Computed values

## orthorhombic intermetallic PrPaNi₂In in Cmmm
r2SCAN meta-GGA results
density: 9.69 g/cm^3
energy relative to competing phases: 31 meV atom⁻¹
density of states at the Fermi level: 0.75 per eV per atom

## Ga3AlP4 in I-42m
r2SCAN meta-GGA results
density: 3.67 g/cm^3
energy relative to competing phases: 3 meV atom⁻¹
E_coh per atom: 3.78 eV atom⁻¹